DFT results

## LiB (P63/mmc), +4.5% shear strain between [0001] and [1-100]
PET-OMat-S (machine-learned potential) results
E_strained − E_unstrained: 0.515 meV/atom
τ: 0.322 GPa

## ordered Ge0.25Si0.75O2 (#5), uniaxial strain ε = +0.8% along [010]
MACE-MPA-0 (machine-learned potential) results
E_strained − E_unstrained: 0.152 meV/atom
σ (uniaxial, tension positive): 0.389 GPa

## stannite-type Ag2ZnSnS4, +5.4% [110]/[001] shear strain
PBE results
E_strained − E_unstrained: 5.441 meV/atom
τ: 1.367 GPa

## AgInSTe (#24), uniaxial strain ε = -0.75% along [010]
PBEsol results
E_strained − E_unstrained: 0.125 meV/atom
σ (uniaxial, tension positive): -0.182 GPa

## ordered KTa0.5Nb0.5O3 (#160), under biaxial strain of -3% in the (11-20) plane
LDA results
E_strained − E_unstrained: 31.66 meV/atom
direction-averaged in-plane stress σip (positive for tension): -13.99 GPa

## Sn4S7Se (P3m1), +4.5% uniaxial strain along [0001], other dimensions held
PET-OMat-S+D3(BJ) (machine-learned potential) results
E_strained − E_unstrained: 3.568 meV/atom
σ (uniaxial, tension positive): 1.129 GPa

## ordered Hf0.75Zr0.25O2 (#38), uniaxial strain ε = +1% along [001]
r2SCAN results
E_strained − E_unstrained: 0.875 meV/atom
σ (uniaxial, tension positive): 2.960 GPa

## Ti5WC3 (#8), +1.12% [010]/[100] shear strain
GFN1-xTB (tight binding) results
E_strained − E_unstrained: 0.478 meV/atom
τ: 1.134 GPa

## cotunnite HfO2, biaxially strained by -2.25% in the (100) plane, cell otherwise fixed
PBE results
E_strained − E_unstrained: 17.84 meV/atom
direction-averaged in-plane stress σip (positive for tension): -13.36 GPa

## ordered Ba0.5Sr0.5TiO3 (#123), uniaxial strain ε = +0.8% along [001]
rigid-ion Morse (force field) results
E_strained − E_unstrained: 0.352 meV/atom
σ (uniaxial, tension positive): 1.140 GPa

## InN (#216), under biaxial strain of -3% in the (001) plane
PBE results
E_strained − E_unstrained: 12.93 meV/atom
direction-averaged in-plane stress σip (positive for tension): -4.358 GPa

## ZrVTa2Ti2C6 (#156), under biaxial strain of -2% in the (0001) plane
PBE results
remark: doubtful: it includes the strain energy of another functional's geometry
E_strained − E_unstrained: 30.75 meV/atom

## In4GaP2Sb3 (R3m), +0.8% uniaxial strain along [0001]
PBE+D3(BJ) results
E_strained − E_unstrained: 0.455 meV/atom
σ (uniaxial, tension positive): 0.665 GPa

## hexagonal-diamond Ge, under biaxial strain of -1.6% in the (10-10) plane
GFN1-xTB (tight binding) results
E_strained − E_unstrained: 5.019 meV/atom
direction-averaged in-plane stress σip (positive for tension): -2.094 GPa

## SnGe2Se3 (#164), under biaxial strain of +3% in the (0001) plane
r2SCAN results
E_strained − E_unstrained: 12.88 meV/atom
direction-averaged in-plane stress σip (positive for tension): 2.794 GPa

## ordered Mg0.5Zn0.5O (#166), uniaxial strain ε = +2% along [1-100]
PET-OMAD-S (machine-learned potential) results
E_strained − E_unstrained: 2.791 meV/atom
σ (uniaxial, tension positive): 4.510 GPa